- OH-terminated amorphous SiO2 (4.1 OH nm⁻²), reaction O-H* + Ru(C6H6)(chd) → O-Ru(C6H6)(chd·H)* (Ru(C6H6)(chd) = (benzene)(1,3-cyclohexadiene)ruthenium) at a full inhibitor layer of bis(dimethylamino)dimethylsilane (bound by SiMe2(NMe2)2 + H* → SiC4H12N* + C2H7N; 2.1 per nm²), surface cell area 1.45 nm²: r²SCAN+rVV10 (remark: one patch of a glass that a learned potential made; the slab has a lower form) transition-state Bader charge of the reacting O atom -1.56 e, transition-state Bader charge of the reacting H atom 0.22 e, transition-state Bader charge of the reacting Ru atom 0.81 e, transition-state Bader charge of the reacting C atom -0.13 e
- H/Si(110) surface, H-covered everywhere but the reaction site, reaction AsH3(g) → AsH2* + H* (dissociative adsorption) at two bonded surface atoms (bare Si and bare Si), 1.25 nm² supercell: transition-state theory on HSE06-D3(BJ)//r²SCAN+rVV10 with a CCSD(T) cluster correction (remark: r2SCAN+rVV10 missed its lab check on barriers) lg(k/s⁻¹), adsorbed state → TS, at 800 °C 10.4, lg(k/s⁻¹), adsorbed state → TS, at 1000 °C 10.9
- cubic BAs [F-43m], Mo on B's site, charge -1: PBEsol (partly with r²SCAN force constants) + T-matrix (remark: not checked against measurements; from a small supercell, whose images affect the defect strongly) phonon frequency at the scattering resonance 2.8 THz
- hexagonal YAlO3 with 4H stacking, SG P31c, σ_ij = 0: HSE06 on r²SCAN+rVV10 geometries (remark: not checked against measurements; the 4H hexagonal cell's phonons weren't tested) calculated energy gap 6.90 eV
- wurtzite ZnO with Li on 8.33% of the cation sites and compensating vacancies on 4.17% of the O sites, stress-free, one quasi-random Zn44Li4O46 cell, single domain: PBEsol (remark: not checked against measurements) elastic constant C11 169 GPa, elastic constant C12 102 GPa, elastic constant C13 91 GPa, elastic constant C33 183 GPa, elastic constant C44 31 GPa
- an adlayer of NH2 on Mo(111), 1.2 nm² cell: r²SCAN+rVV10//rev-vdW-DF2 average formation energy per adsorbate at a coverage of 13.3 nm⁻², relative to gas-phase NH3 and H2 -0.80 eV, average formation energy per adsorbate at a coverage of 17.5 nm⁻², relative to gas-phase NH3 and H2 -0.47 eV
- freestanding ZrO2 membrane with (001) faces and 3 cation layers, derived from the polar oIII polymorph (Pca2_1), polar c axis, F⁻ adsorption on the positive face and F-for-O substitution on the negative face, 1 of each per 27 Å² surface cell: HSE06 on r²SCAN+rVV10 geometries (remark: not checked against measurements) surface formation energy (mean of both faces, relative to the crystal and free HF and H2O at 0 K) 0.93 J m⁻², E_form referenced to monoclinic P21/c bulk and free molecular HF and H2O at 0 K 579.5 meV per cation, total energy of the corresponding bulk phase relative to the bulk m-phase (P21/c) 62.7 meV per cation, E_vac(P+ face) − E_vac(P− face) -1.43 eV
- gas-phase reaction MoOF3 + SiH4 → Mo(O)HF2 + SiH3F: transition-state theory on CCSD(T)//PBE0-D3(BJ) (remark: not checked against measurements) log10 of the pseudo-first-order rate coefficient (s⁻¹) at 200 °C under 100 Pa of the co-reactant 0.3, log10 of the pseudo-first-order rate coefficient (s⁻¹) at 300 °C under 100 Pa of the co-reactant 0.6, log10 of the pseudo-first-order rate coefficient (s⁻¹) at 400 °C under 100 Pa of the co-reactant 0.9
- clean Cu(111), Si atom (bonded to H and 3 C) of intact adsorbed SiHMe3, adsorbate coverage of 1.14 per nm²: RPBE ΔSCF on r²SCAN+rVV10 geometries (remark: not checked against measurements) core-level Si 2p3/2 binding-energy shift (relative to Si bonded to H and 3 C in gaseous SiHMe3, after adding the adsorbate-free surface's work function) -1.03 eV
- AlF* + H* → Al* + HF* on the Rh(211) surface: harmonic transition-state theory on RPBE//rev-vdW-DF2 base-10 logarithm of the per-site forward rate constant in s⁻¹ at 200 °C and unit coverages -7.2, base-10 logarithm of the per-site forward rate constant in s⁻¹ at 300 °C and unit coverages -3.6, base-10 logarithm of the per-site forward rate constant in s⁻¹ at 400 °C and unit coverages -1.0, log10 of the reverse rate constant in s⁻¹ at 300 °C, per site at unit coverages 12.7
- gas-phase reaction MoCl5 + Si(OH)2(OSiH3)2 → Mo(OSi(OH)(OSiH3)2)Cl4 + HCl, second reactant: a molecular model of a geminal silanol; surface modeled: silica: transition-state theory with Eckart tunneling on ωB97M-V//ωB97X-D3(BJ) (remark: not checked against measurements) high-pressure-limit log₁₀(reaction efficiency per collision) at 100 °C -7.1, high-pressure-limit log₁₀(reaction efficiency per collision) at 200 °C -7.2, high-pressure-limit log₁₀(reaction efficiency per collision) at 300 °C -7.3, high-pressure-limit log₁₀(reaction efficiency per collision) at 400 °C -7.3
- an adlayer of Cp on Al-terminated γ-TiAl(110), 1.37 nm² cell: RPBE//rev-vdW-DF2 (remark: not checked against measurements; the surface itself rearranges) average formation energy per adsorbate at a coverage of 5.1 nm⁻², relative to gas-phase CH4 and H2 7.58 eV